Computed values

[r²SCAN+rVV10] SbSiTe₂Y₄ [P2/m, #10]: product of resistivity and electron mean free path along the least favourable axis = 31.1 ×10⁻¹⁶ Ω m²
[r²SCAN] Cd₂H₂O₆S [C2/c, #15]: electron DOS mass m_de = 0.43 m_0, effective density of states in the conduction band at 300 K = 7e+18 cm⁻³, energy of the next conduction band above the lowest one = 2.97 eV, hole effective mass m_p* = 1.8 m_0, valence band DOS mass = 2.8 m_0, effective DOS N_v (T = 300 K) = 1.2e+20 cm⁻³
[r²SCAN] C₂CrLa [Amm2, #38]: elastic constant C11 = 178 GPa, elastic constant C12 = 71.4 GPa, elastic constant C13 = 104 GPa, elastic constant C22 = 280 GPa, elastic constant C23 = 64.3 GPa, elastic constant C33 = 202 GPa
[r²SCAN] AsCaGeRu₂ [I4mm, #107]: DOS at E_F = 0.53 per eV per atom